BaSrHf2O6 (P4/mmm), +2% uniaxial strain along [110]; PET-OMat-S (machine-learned potential) (remark: doubtful: the cells may differ in a second way, such as a distortion that only some of them made, so their differences needn't come from the stated change); atomic volume: 14.6 Å³ per atom
Ta2RuCu (P4mm); PET-OMat-S (machine-learned potential); atomic volume: 15.6 Å³ per atom